First-principles data

Calculations on CH3CH2CH3 adsorbed on the Ir (211) facet with rev-vdW-DF2 yield a ZPE change on adsorption of -0.05 eV, a net Bader charge of the adsorbate of 0.08 e, a ΔΦ (after minus before adsorption) at one adsorbate per 1.09 nm² of -0.70 eV and a highest unscaled harmonic adsorbate frequency ω_max of 3031 cm⁻¹.

Calculations on the etch step *RuO2 + *Cl → RuO2Cl(g) (the Ru is an adatom, and takes Cl from the terrace) on Ru(0001) + 1.0 Cl nm⁻² (terrace) (1.01 nm² cell) with rev-vdW-DF2//r2SCAN+rVV10 (remark: not checked against measurements; a structure isn't fully relaxed; its electronic state is in doubt) yield a reaction energy with the products still adsorbed of 0.95 eV.

Calculations on the reaction Ti(Cp)* → Ti* + (Cp)* on Si-terminated C54-TiSi2(111) with harmonic transition-state theory on RPBE//rev-vdW-DF2 yield a log10(kf/s⁻¹) at 200 °C of -11.9, a log10(kf/s⁻¹) at 300 °C of -7.6 and a log10(kf/s⁻¹) at 400 °C of -4.5.

Calculations on the etch step *AlCl + *O + HF(g) + H2O(g) → *AlCl-F + *O-H + H2O(g) (HF splitting its H-F bond over AlCl and O, with H2O as the proton's relay) on alpha-Al2O3 (0001) after chlorination, with 5.1 singly coordinated Cl and 5.1 bridging OH per nm² (1.37 nm² cell) with r2SCAN+rVV10 yield a zero-point contribution to the pre-reaction co-adsorption energy of the two molecules of 0.19 eV and a ZPE contribution to the overall reaction energy (reactants and products both separated) of 0.12 eV.

Calculations on the phosphorus–vacancy complex (P_{Si}–V_{O}) in quartz (silica) (P3_221, No. 154) (charge 0, spin 1/2, about C1 symmetry, nucleus: O with 2 Si at 1.62 to 1.64 Å, 1.64 Å from the atom with the most spin) with DD-PBE0 on HSE06 geometries yield a ¹⁷O hyperfine coupling (Axx + Ayy + Azz)/3 of -41.8 MHz, a uniaxial hyperfine constant b of the oxygen-17 nucleus (A∥ = a + 2b) of -3.24 MHz, an oxygen-17 quadrupole coupling constant (QCC) of -5.80 MHz and an atomic spin population (Voronoi partitioning) of 0.022 electrons.

With r2SCAN+rVV10, we obtain for the reaction AsCl3(g) → AsCl2* + Cl* (dissociative adsorption) at two bonded surface atoms (bare Si and bare Si) on otherwise H-covered Si(110) (1.25 nm² cell) an As–Si distance for the bond formed in the reaction, in the product of 2.48 Å and a Cl–Si distance for the bond formed in the reaction, in the product of 2.08 Å.

Calculations on CH3C adlayer on Si-terminated CoSi2(111) (1.12 nm² cell) with r2SCAN+rVV10//rev-vdW-DF2 (remark: not checked against measurements; the surface itself rearranges; lies above a mixture of thinner and denser layers in rev-vdW-DF2) yield a mean formation energy per adsorbate at 2.7 per nm², against CH4(g) and H2(g) of 2.59 eV and a mean formation energy per adsorbate at 4.5 per nm², against CH4(g) and H2(g) of 2.55 eV.

Calculations on C interstitial at the asymmetric Σ17 (1 -5 5)/(-7 -1 1) grain boundary in bcc Mo (misorientation 61.9°) (site ranked 41 of 64 from the most stable by a learned potential, 0.71 solute atoms per nm²) with PBEsol + Landauer transport (remark: the same calculation in r2SCAN missed its lab check on pure metals' clean boundaries; may depend on the cell's size) yield an impurity-induced excess boundary resistance (resistance × area) of 0.041 fΩ m², an area-specific resistance of 0.940 fΩ m², a ⟨R⟩ for electrons impinging from the (1 -5 5) grain of 52.7 %, a ⟨R⟩ for electrons impinging from the (-7 -1 1) grain of 55.1 % and a Landauer conductance per unit area of 0.5734 ×10¹⁵ S/m².

With DFT-r2SCAN, we obtain for C on O's site next to Ca on Hf's site in monoclinic HfO2 (P21/c) (charge +2, at a 3-fold site of O, C1 symmetry, local vibrational mode: the 2nd highest of 2, mainly a stretch of O-C) (remark: its lab check passed, but had no case like this) a harmonic isotope shift ν(¹³C) − ν(¹²C) for substitution of the defect C atom of -28.8 cm⁻¹ and a Δω_harm (¹⁶O → ¹⁸O at an O site 1.33 Å from the defect C) of -20.5 cm⁻¹.

Calculations on the first intermediate in the aqueous oxidation of the Si-Sn bond of SiF3-SnH3 (a cluster model of SiGeSn) by HO2⁻ (3 further explicit waters, etchant at 1 mol/L, multistep oxidation; at this point: adduct) with B3LYP-D4/C-PCM yield a Si–Sn distance to the leaving group of 2.584 Å, a d(Si–O) of the new bond of 1.667 Å and an angle subtended at the central atom by the added group and the leaving group of 125 deg.

Calculations on Li on Zn's site next to Si on Ga's site in InGaZnO4 (P2/m) (Ga and Zn ordered in rows, charge +1, spin 1/2, about C1 symmetry, nucleus: In with 6 O at 2.15 to 2.25 Å, 3.11 Å from the atom with the most spin) with r2SCAN on HSE06 geometries yield a quadrupolar coupling constant CQ of ¹¹⁵In of 192 MHz and an atomic spin population (Voronoi partitioning) of -0.003 electrons.

With HSE06 (partly with r2SCAN force constants) + T-matrix and Boltzmann transport, we obtain for an arsenic dopant on a zinc site (As_{Zn}) in wurtzite zinc oxide (P6_3mc, No. 186) (charge +1, no free-carrier scattering, 1e20 defects/cm³) (remark: the same calculation in r2SCAN missed its lab check on dopants that give free carriers; the defect's scattering is probably a little low) an average phonon-defect scattering rate at 1.5 THz of 28 ns⁻¹, an average phonon-defect scattering rate at 2 THz of 120 ns⁻¹, an average phonon-defect scattering rate at 3 THz of 73 ns⁻¹ and an average phonon-defect scattering rate at 4 THz of 78 ns⁻¹.

With DD-RSH-CAM, we obtain for a substitutional carbon dopant (C_{Te}) in trigonal tellurium (P3_121, No. 152) a nearest-neighbour C–Te distance, charge state 0 of 2.03 Å, an off-centre displacement of the C atom at charge 0 of 1.30 Å, a nearest-neighbour C–Te distance, charge state -1 of 2.04 Å, an off-centre displacement of the C atom at charge -1 of 1.26 Å, a nearest-neighbour C–Te distance, charge state -2 of 2.04 Å and an off-centre displacement of the C atom at charge -2 of 1.15 Å.

Calculations on the Ti-Ti pair (Ti on Cu's site) in copper (Fm-3m, No. 225) (108-site supercell) with DFT-r2SCAN (remark: this method missed its lab check on indium's pairs in Cu and Ag; the interaction reaches far, so further shells and periodic images may matter) yield an Eb of the most stable configuration found (Eb > 0 for attraction) of 0.111 eV.

With DFT-r2SCAN, we obtain for an O atom (bonded to 2 Ga and 2 Zn; to 2 Ga and 1 Zn without the defect; 3.83 Å from the defect) at interstitial H (charge -1; as H on metal; nearest metals Ga at 1.6 Å, Zn at 2.0 Å, Ga at 2.6 Å, Ga at 2.9 Å and Ga at 3.0 Å) in non-crystalline In–Ga–Zn oxide with [In]:[Ga]:[Zn] = 1:3:2 (remark: not checked against measurements; a learned potential made the glass; usually not the lowest form at this charge; without the cell's charged background, about 0.2 eV higher per unit of positive charge; with the core hole its sign may differ) an initial-state O 1s core-level shift (CLS) from the mean O binding energy in the defect-free film of -0.08 eV and an initial-state O 1s core-level shift (CLS) from the same atom's binding energy in the pristine structure of -0.18 eV.

Calculations on the gas-phase conversion of MoO2F2 to MoO2(CH3O)F via protonolysis by CH3OH with release of HF with ωB97X-D3(BJ) yield a newly formed Mo–O bond distance in product 1 of 1.84 Å, a Mayer bond order of the first product's new molybdenum–oxygen bond of 0.93, a Hirshfeld partial charge on the Mo atom of the first product of 1.04 e, a H-F distance (new bond, second product) of 0.93 Å and a Mayer bond index for the H-F bond formed in the second product of 0.97.